H-terminated Si(100)-(2×1) (one H per dimer atom), band of the Si-H stretch of SiH bonded to three Si (one mode per cell) at the reacting site before the step Si-H* + AlMe3 → Si-AlMe2* + CH4, 1.2 nm² surface cell by PBEsol => harmonic frequency 2095 cm^-1
amorphous SiO<sub>2</sub> surface carrying 4.1 × 10¹⁴ OH/cm², band of the symmetric C-H stretch of CH3 bonded to Si (3 modes per cell) at the reacting site after the step O-H* + SiMe3Cl → O-SiMe3* + HCl, 1.5 nm² surface cell by rev-vdW-DF2 (remark: such values missed their lab check in r2SCAN+rVV10; one small patch, and a learned potential made the glass; the product may have lower forms) => intensity-weighted harmonic frequency ΣI_iω_i/ΣI_i 2919 cm^-1